CsKScInO4 (space group P-1) / r2SCAN meta-GGA / effective mass of electrons 0.37 mₑ
ordered AlP0.2Sb0.8 (space group I-4) / DFT-LDA (remark: doubtful) / effective mass of electrons 0.34 mₑ